{"formula": "Mo0.5W0.5S2/MoS2 heterobilayer", "xc": "r²SCAN+rVV10 with HSE06 band edges", "remark": "this method failed a lab check: barrier for holes", "hole barrier from the lower sheet into the upper [eV]": -0.184}
{"formula": "HfNCl/PtSe2 heterobilayer", "xc": "r²SCAN+rVV10 with HSE06 band edges", "remark": "this method failed a lab check: barrier for holes", "hole barrier from the lower sheet into the upper [eV]": 1.630}
{"formula": "MgPSe3/SnS heterobilayer", "xc": "r²SCAN+rVV10 with HSE06 band edges", "remark": "this method failed a lab check: barrier for holes", "hole barrier from the lower sheet into the upper [eV]": 1.525}
{"formula": "CdPSe3 on MoSe2", "xc": "r²SCAN+rVV10 with HSE06 band edges", "remark": "this method failed a lab check: barrier for holes", "hole barrier from the lower sheet into the upper [eV]": 0.609}
{"formula": "WTe2/MoSi2N4 heterobilayer", "xc": "r²SCAN+rVV10 with HSE06 band edges", "remark": "this method failed a lab check: barrier for holes", "hole barrier from the lower sheet into the upper [eV]": -1.308}
{"formula": "GaSe on PbFI", "xc": "r²SCAN+rVV10 with HSE06 band edges", "remark": "this method failed a lab check: barrier for holes", "hole barrier from the lower sheet into the upper [eV]": -0.656}
{"formula": "MoSeS on Mo0.5W0.5S2", "xc": "r²SCAN+rVV10 with HSE06 band edges", "remark": "this method failed a lab check: barrier for holes", "hole barrier from the lower sheet into the upper [eV]": 0.232}
{"formula": "TiNBr/ZrNBr heterobilayer", "xc": "r²SCAN+rVV10 with HSE06 band edges", "remark": "this method failed a lab check: barrier for holes", "hole barrier from the lower sheet into the upper [eV]": -0.054}